First-principles data

r2SCAN+rVV10 with HSE06 band edges predicts that a Cu (100)/CaMgC2O6 (10-14) stack (remark: this method failed a lab check: a barrier's change between two metals on one substrate) has an Ec − EF at the interface of 2.90 eV and an EF − Ev at the interface of 4.30 eV.

r2SCAN gives Cd2Sn2As3N [C2] an atomic volume of 24 Å^3/atom.

r2SCAN+rVV10 with HSE06 band edges predicts that Fd-3m La2Hf2O7(110) on F-43m ScPdSb(110) has a valence band step from ScPdSb to La2Hf2O7 of -3.91 eV and a conduction band step from ScPdSb to La2Hf2O7 of 1.60 eV.

r2SCAN+rVV10 gives a film of SrZn2P2 (10-11) on CuInS2 (101) an interfacial work of separation of 0.668 J m⁻², a shortest interfacial contact distance of 2.22 Å and an interface dipole potential step ΔV of -0.864 eV.

r2SCAN+rVV10 predicts that a film of Ta3Al2C (110) on c-BN (110) (remark: this method failed a lab check: work of separation) has an interfacial work of separation of 2.05 J m⁻².

HSE06 with spin–orbit coupling gives the Zn0.0625Cd0.9375Se/Zn0.25Mg0.75Se heterojunction, (001) orientation, at the in-plane lattice constant of Zn0.125Cd0.875Se a conduction band step from Zn0.0625Cd0.9375Se to Zn0.25Mg0.75Se of 1.01 eV, a valence band step from Zn0.25Mg0.75Se to Zn0.0625Cd0.9375Se of 0.498 eV, a theoretical energy gap of Zn0.0625Cd0.9375Se of 1.41 eV and a theoretical energy gap of Zn0.25Mg0.75Se of 2.92 eV.

r2SCAN+rVV10 with HSE06 band edges predicts that Si2N2O (110) on a TaON (100) substrate has a valence band step from TaON to Si2N2O of -0.174 eV and a conduction band step from TaON to Si2N2O of 3.40 eV.

r2SCAN gives CsY2F7 [Cmmm] a theoretical electronic band gap of 7.5 eV.

r2SCAN with HSE06 band edges gives Cd2SeTe (001) contacted by Yb (remark: this method failed a lab check: a barrier's change between two contacts on one III–V crystal; this method failed a lab check: a barrier's change between two nitrides or other such compounds on Si or Ge) an Ec − EF at the interface of -0.447 eV and an EF − Ev at the interface of 1.54 eV.

r2SCAN+rVV10 predicts that a film of RhSi (111) on rhombohedral MoS2 (0001) has a shortest interfacial contact distance of 2.40 Å and an interface dipole potential step ΔV of 0.0338 eV.

r2SCAN with HSE06 band edges gives IrSi on CdTe(001) (remark: this method failed a lab check: a barrier's change between two contacts on one III–V crystal; this method failed a lab check: a barrier's change between two nitrides or other such compounds on Si or Ge) an Ec − EF at the interface of 0.212 eV and an EF − Ev at the interface of 1.03 eV.

r2SCAN+rVV10 with HSE06 band edges gives I4/mmm Sr3Ti2O7(001) on Fm-3m MgO(100) a valence band step from MgO to Sr3Ti2O7 of 0.856 eV and a conduction band step from MgO to Sr3Ti2O7 of -2.38 eV.